First-principles data

RPBE on rescaled rev-vdW-DF2 geometries gives Ti-substituted ScSi(010) (Sc-terminated, one Sc → Ti, site depth 4.8 Å) (axes c < a < b) (remark: the same calculation in rev-vdW-DF2 missed its lab check on pure metals) a substitution energy (Ti taken from solid Ti, Sc returned to solid Sc) of 0.42 eV.
RPBE on r²SCAN geometries predicts that vanadium in place of an tantalum atom in amorphous Ta36Si14N50 (site-averaged) (remark: not checked against measurements; a learned potential made the glass; only 1 site gave a value) has a substitution energy (against bulk V and bulk Ta) of -0.31 eV.
RPBE on rescaled rev-vdW-DF2 geometries gives Al/Sc-terminated Al3Sc(111) with one Al atom 2.5 Å below the surface replaced by In (remark: the same calculation in rev-vdW-DF2 missed its lab check on pure metals) a substitution energy (In taken from gaseous InH3 minus 3/2 H2, Al returned to solid Al) of -1.27 eV and a segregation energy (from the like site 4.9 Å deep, negative if this site is favored) of -0.05 eV.
BEEF-vdW on rescaled rev-vdW-DF2 geometries predicts that one Ti atom filling a monovacancy 3.8 Å beneath the Ir(100) surface (remark: the same calculation in rev-vdW-DF2 missed its lab check on pure metals; the real surface reconstructs, unlike this one) has a substitution energy (Ti taken from solid Ti, Ir returned to solid Ir) of -2.32 eV.
BEEF-vdW on rescaled rev-vdW-DF2 geometries predicts that B-substituted CoSi2(111) (Si-terminated, one Si → B, site depth 4.5 Å) (remark: the same calculation in rev-vdW-DF2 missed its lab check on pure metals; the thin clean slab is slightly more stable with its upper planes slid; a whole plane shifted sideways, so it may depend on the slab's size) has a substitution energy (B taken from gaseous BH3 minus 3/2 H2, Si returned to solid Si) of 0.50 eV.
RPBE on rescaled rev-vdW-DF2 geometries gives Al/Ru-terminated RuAl(110) with one Al atom 4.2 Å below the surface replaced by Pt (remark: the same calculation in rev-vdW-DF2 missed its lab check on pure metals) a substitution energy (Pt taken from solid Pt, Al returned to solid Al) of 1.67 eV.
r²SCAN+rVV10 on rescaled rev-vdW-DF2 geometries gives the MnP-type RhSi(011) slab with one In-for-Si substitution 2.6 Å from its Si-terminated surface (crystal axes b, a, c in order of increasing length) (remark: the same calculation in rev-vdW-DF2 missed its lab check on pure metals) a substitution energy (In taken from gaseous InH3 minus 3/2 H2, Si returned to solid Si) of -0.34 eV and a segregation energy (from the like site 4.2 Å deep, negative if this site is favored) of -0.40 eV.
RPBE on rescaled rev-vdW-DF2 geometries gives P in place of one Si atom 3.1 Å below the Si-terminated PtSi(011) surface (axes b < a < c) (remark: the same calculation in rev-vdW-DF2 missed its lab check on pure metals) a substitution energy (P taken from gaseous PH3 minus 3/2 H2, Si returned to solid Si) of 1.23 eV and a segregation energy (from the like site 5.1 Å deep, negative if this site is favored) of 0.12 eV.
RPBE on rescaled rev-vdW-DF2 geometries gives Si in place of one Ru atom 2.2 Å below the Ru/Si-terminated CsCl-type RuSi(110) surface (remark: the same calculation in rev-vdW-DF2 missed its lab check on pure metals; metastable, as a structure with a displaced host atom lies lower) a substitution energy (Si taken from solid Si, Ru returned to solid Ru) of 2.48 eV and a segregation energy (from the like site 4.2 Å deep, negative if this site is favored) of -0.87 eV.
RPBE on rescaled rev-vdW-DF2 geometries gives substitutional As at the Rh site 4.3 Å below the Al/Rh-terminated RhAl(110) surface (remark: the same calculation in rev-vdW-DF2 missed its lab check on pure metals) a substitution energy (As taken from gaseous AsH3 minus 3/2 H2, Rh returned to solid Rh) of 3.43 eV.
r²SCAN+rVV10 on rescaled rev-vdW-DF2 geometries gives one Zn atom filling a monovacancy 2.1 Å beneath the Ru(0001) surface (remark: the same calculation in rev-vdW-DF2 missed its lab check on pure metals) a substitution energy (Zn taken from solid Zn, Ru returned to solid Ru) of 0.38 eV and a segregation energy (from the like site 4.2 Å deep, negative if this site is favored) of -0.02 eV.
r²SCAN+rVV10 on rescaled rev-vdW-DF2 geometries predicts that Si/Ti-terminated C54-TiSi2(131) with one Ti atom at 2.8 Å depth replaced by Al (lattice parameters a < b < c) (remark: the same calculation in rev-vdW-DF2 missed its lab check on pure metals) has a substitution energy (Al taken from solid Al, Ti returned to solid Ti) of 3.07 eV and a segregation energy (from the like site 4.6 Å deep, negative if this site is favored) of 0.23 eV.